Computed values

- hexagonal HfZr in P6̄m2, no. 187, (0001)-plane biaxial strain: -1.5%: PET-OMat-S (machine-learned potential) mean atomic volume 22.5 Å^3/atom
- trigonal InGa₃Sb₄ in P3m1, no. 156, (0001)-plane biaxial strain: -3%: PBEsol mean atomic volume 28.7 Å^3/atom